Within r²SCAN, BaMgCu2 in R-3m is found to have an intrinsic resistivity at 300 K of 22.4 μΩ-cm.

Within GGA-PBEsol, Ta4SiC2As in P-6m2 (remark: without LO-TO splitting) is found to have a highest-frequency Γ mode without LO–TO splitting of 647 cm-1.

MgGePN in I212121, No. 24 was studied in DFT-LDA, where its calculated VBM–CBM gap equals 0.31 eV.

ZrFe4Au in F-43m, No. 216 (-0.5% (001) biaxial strain) was studied in GGA-PBEsol (remark: without LO-TO splitting), where its highest-frequency Γ mode without LO–TO splitting equals 322 cm-1.

Within GGA-PBEsol, YAgAs in P-6m2, No. 187 is found to have a directionally averaged resistivity–mean free path product of 15.03 10⁻¹⁶ Ω m², a (ρλ)_ab of 15.46 10⁻¹⁶ Ω m², a ρ_0λ along c of 14.25 10⁻¹⁶ Ω m², a ν_H of 0.312, a longitudinal wave velocity of the polycrystalline aggregate of 4.462 km s⁻¹ and a shear sound speed (polycrystalline) of 2.330 km s⁻¹.

HfNb4 in C2/m, No. 12 was studied in optB86b-vdW, where its V/N equals 18.6 Å³/atom.

cubic zirconium(IV) nitride was studied in Hartree-Fock (remark: without LO-TO splitting), where its highest-frequency Γ mode without LO–TO splitting equals 765 cm-1.

Within HSE06+BSE, helium in Pm-3n, No. 223 is found to have a ground-state direct-exciton binding energy of 4.812 eV, a first bright exciton energy E_X of 13.20 eV and a RI at 589 nm (incl. excitons) of 1.054.

Within MACE-MPA-0+D3(BJ) (machine-learned potential), Sr2CdI6 in P-31m, No. 162 (at 1.5 GPa) (remark: without LO-TO splitting) is found to have a highest-frequency Γ mode without LO–TO splitting of 142 cm-1.

Within GGA-PBEsol, ordered Cs0.25Rb0.75Br2 in Cm, No. 8 is found to have a formation enthalpy of -1.36 eV atom⁻¹.

In4AsPSb2 in Cm, No. 8 (applied [010]–[100] shear of +1.2%) was studied in r²SCAN, where its lowest zone-centre optic mode frequency (negative when imaginary) equals 36.39 cm-1.

Within GGA-PBEsol, La4Zn2O in I4/mmm, No. 139 is found to have an intrinsic resistivity at 300 K of 46.1 μΩ-cm.

ZrHf2NbN4 in P4/mmm, No. 123 was studied in GGA-PBEsol, where its bulk modulus B equals 288 GPa.

TaRhNi4 in F-43m was studied in BLYP, where its V/N equals 12.9 Å³/atom.

Within GGA-PBEsol, YPd2Al in P63/mmc, No. 194 (at 9 GPa) is found to have a lowest zone-centre optic mode frequency (negative when imaginary) of 84.66 cm-1.

Within HSE, Sn2Pb5Si in P3m1, No. 156 is found to have a V/N of 36.8 Å³/atom.

Cd2Zn3S3Te2 in R3m was studied in Stillinger-Weber (force field), where its bulk modulus B equals 80 GPa.

B2NP in Pmc21 was studied in GAM, where its V/N equals 8.7 Å³/atom.

ZrTiSi in I4/mmm, No. 139 (+2.4% (001) biaxial strain, out-of-plane dimension fixed) was studied in WC, where its density of states within about 0.2 eV of the Fermi energy equals 1.089 states/eV per atom.

Within MACE-MPA-0 (machine-learned potential), CuAlSe2 in P42/m (+2.25% biaxial strain in the (001) plane, other dimensions held) (remark: without LO-TO splitting) is found to have a highest-frequency Γ mode without LO–TO splitting of 394 cm-1.

Be2Si2Bi3Sb in C2, No. 5 was studied in r²SCAN (remark: without LO-TO splitting), where its highest-frequency Γ mode without LO–TO splitting equals 480 cm-1.

Within GGA-PBEsol, Sr8RuIr3 in Pm-3m (+1% uniaxial strain along [111]) is found to have a V/N of 30.3 Å³/atom.

Sr2TeI2 in P-3m1, No. 164 was studied in B1WC, where its calculated VBM–CBM gap equals 3.60 eV.

Within PET-MAD-S 1.6 (machine-learned potential), PbCd3SeTe3 in Pmm2, No. 25 is found to have a V/N of 36.3 Å³/atom.